DFT results

Task: estimate the DFT (r2SCAN) result for PtCd in P4/mmm.
Answer: mass per unit volume 15.01 g cm⁻³, mean NN distance 2.848 Å, a-axis lattice constant 2.979 Å, lattice parameter c 3.833 Å and mean distance between the cadmium site and the 12 closest atoms 2.892 Å

Task: estimate the DFT-LDA result for Ca3Ag2Cu in Cmmm.
Answer: mean density of states in a window of roughly ±0.2 eV centred on E<sub>F</sub> 0.716 states/eV per atom